Calculated properties

Zn2HfO4 (space group Imma, No. 74), point defect Cd_Zn (4-fold site), on 1 of 8 sublattice sites by DD-PBE0 → calculated widest band gap in the vicinity of the Fermi level 4.157 eV, calculated HOMO-LUMO gap 4.157 eV
Zn7S5Te2 (space group Cm, No. 8) by hybrid DFT (HSE06) → calculated widest band gap in the vicinity of the Fermi level 1.921 eV, calculated HOMO-LUMO gap 1.921 eV